Calculated properties

orthorhombic AuK2P in Cmcm was studied in r2SCAN+rVV10, where its shortest Au–P bond length equals 2.40 angstrom and its shortest K–P bond length equals 3.27 angstrom.
orthorhombic Ga2IrLa5 in Pbam was studied in DFT-r2SCAN, where its shortest La–Ir bond length equals 2.77 angstrom and its shortest La–Ga bond length equals 3.21 angstrom.
Within DFT-r2SCAN, rhombohedral NiBaH6 in R-3m is found to have a shortest Ni–H bond length of 1.49 angstrom and a shortest Ba–H bond length of 2.77 angstrom.
tetragonal AgNi3Y2Ge4 in P-4m2 was studied in DFT-r2SCAN, where its shortest Ni–Ge bond length equals 2.31 angstrom, its shortest Ag–Ge bond length equals 2.52 angstrom and its shortest Y–Ge bond length equals 3.10 angstrom.
Within r2SCAN+U, Li3MnAl2O6 in P-1 is found to have a shortest Al–O bond length of 1.77 angstrom, a shortest Mn–O bond length of 1.87 angstrom and a shortest Li–O bond length of 1.97 angstrom.
tetragonal AgYSe2 in P-421m was studied in DFT-r2SCAN, where its shortest Ag–Se bond length equals 2.71 angstrom and its shortest Y–Se bond length equals 2.86 angstrom.
Within DFT-r2SCAN, rhombohedral Co9MoV2 in R3m is found to have a shortest Co–Co distance of 2.44 angstrom, a shortest V–Co bond length of 2.45 angstrom and a shortest Mo–Co bond length of 2.48 angstrom.
Within DFT-r2SCAN, tetragonal Fe4HfB2 in P42/mnm is found to have a shortest Fe–B bond length of 2.13 angstrom and a shortest Hf–B bond length of 2.60 angstrom.
full-Heusler Fe2NbAl in Fm-3m was studied in DFT-r2SCAN, where its shortest Fe–Al bond length equals 2.54 angstrom and its shortest Fe–Nb bond length equals 2.54 angstrom.
Within r2SCAN+rVV10, PdSe2Cl6 in C2/c is found to have a shortest Se–Cl bond length of 2.16 angstrom and a shortest Pd–Cl bond length of 2.32 angstrom.
hexagonal Nb3FeTe6 in P6322 was studied in r2SCAN+rVV10, where its shortest Fe–Te bond length equals 2.72 angstrom and its shortest Nb–Te bond length equals 2.79 angstrom.
Within DFT-r2SCAN, SrPd2Sn3 in C2/m is found to have a shortest Pd–Sn bond length of 2.68 angstrom, a shortest Sr–Pd bond length of 3.30 angstrom and a shortest Sr–Sn bond length of 3.37 angstrom.
Within DFT-r2SCAN, orthorhombic Ga3AgSc2 in Fmmm is found to have a shortest Ga–Ga distance of 2.50 angstrom, a shortest Ag–Ga bond length of 2.55 angstrom, a shortest Sc–Ga bond length of 2.99 angstrom and a shortest Sc–Ag bond length of 3.00 angstrom.
Within r2SCAN+U, tetragonal VSnBa2O6 in I4/mmm is found to have a shortest V–O bond length of 1.87 angstrom, a shortest Sn–O bond length of 2.06 angstrom and a shortest Ba–O bond length of 2.85 angstrom.
Within DFT-r2SCAN, orthorhombic Pt5RhTi2 in Pbam is found to have a shortest Ti–Pt bond length of 2.71 angstrom, a shortest Ti–Rh bond length of 2.71 angstrom and a shortest Pt–Pt distance of 2.75 angstrom.
hexagonal Sn3PdNi2Sc3 in P-62m was studied in DFT-r2SCAN, where its shortest Ni–Sn bond length equals 2.63 angstrom, its shortest Pd–Sn bond length equals 2.73 angstrom and its shortest Sc–Ni bond length equals 2.87 angstrom.
V3Cr2Ga3 in Imm2 was studied in DFT-r2SCAN, where its shortest V–Cr bond length equals 2.47 angstrom, its shortest Cr–Ga bond length equals 2.59 angstrom and its shortest V–Ga bond length equals 2.63 angstrom.
Within r2SCAN+U, monoclinic V2CuO6 in C2/c is found to have a shortest V–O bond length of 1.65 angstrom and a shortest Cu–O bond length of 1.94 angstrom.
orthorhombic Ba2Sb in Cmcm was studied in r2SCAN+rVV10, where its shortest Ba–Sb bond length equals 3.51 angstrom.
orthorhombic MgCu3O4 in Pmm2 was studied in DFT-r2SCAN, where its shortest Cu–O bond length equals 1.91 angstrom and its shortest Mg–O bond length equals 2.01 angstrom.
hexagonal Mn5Y12C15 in P-62m was studied in DFT-r2SCAN, where its shortest C–C distance equals 1.34 angstrom, its shortest Mn–C bond length equals 1.77 angstrom and its shortest Y–C bond length equals 2.36 angstrom.
Rb2KAgO in P4/mmm was studied in r2SCAN+rVV10, where its shortest K–O bond length equals 2.62 angstrom, its shortest Rb–O bond length equals 2.77 angstrom and its shortest Rb–Ag bond length equals 3.81 angstrom.
monoclinic Ir2PtNa2Se6 in C2/m was studied in DFT-r2SCAN, where its shortest Ir–Se bond length equals 2.50 angstrom, its shortest Pt–Se bond length equals 2.53 angstrom and its shortest Na–Se bond length equals 3.00 angstrom.
Within DFT-r2SCAN, rhombohedral AlMg3Ca2 in R-3m is found to have a shortest Mg–Mg distance of 3.02 angstrom, a shortest Mg–Al bond length of 3.03 angstrom and a shortest Ca–Mg bond length of 3.53 angstrom.
orthorhombic In5Rh6Ta in Cmmm was studied in DFT-r2SCAN, where its shortest Ta–Rh bond length equals 2.71 angstrom and its shortest Rh–In bond length equals 2.72 angstrom.
Within DFT-r2SCAN, monoclinic Ga2RhSc8 in C2/m is found to have a shortest Sc–Rh bond length of 2.66 angstrom and a shortest Sc–Ga bond length of 2.78 angstrom.
orthorhombic NH4CaCl3 in Pmc21 was studied in DFT-r2SCAN, where its shortest N–H bond length equals 1.03 angstrom, its shortest H–Cl bond length equals 2.34 angstrom and its shortest Ca–Cl bond length equals 2.69 angstrom.
orthorhombic C6H6AgClO4 in Cmcm was studied in r2SCAN+rVV10, where its shortest H–C bond length equals 1.08 angstrom, its shortest O–Cl bond length equals 1.45 angstrom and its shortest Ag–C bond length equals 2.52 angstrom.
Within r2SCAN+rVV10, monoclinic CeCs2I4Cl2 in C2/m is found to have a shortest Ce–Cl bond length of 2.59 angstrom, a shortest Ce–I bond length of 3.03 angstrom and a shortest Cs–Cl bond length of 3.51 angstrom.
Within r2SCAN+rVV10, Rb5LaO4 in Pmmn is found to have a shortest La–O bond length of 2.28 angstrom and a shortest Rb–O bond length of 2.79 angstrom.
Within DFT-r2SCAN, tetragonal ZrMg2S4 in P4122 is found to have a shortest Mg–S bond length of 2.44 angstrom and a shortest Zr–S bond length of 2.51 angstrom.
trigonal TcAgTlBr6 in P312 was studied in r2SCAN+rVV10, where its shortest Tc–Br bond length equals 2.52 angstrom, its shortest Ag–Br bond length equals 2.84 angstrom and its shortest Tl–Br bond length equals 3.21 angstrom.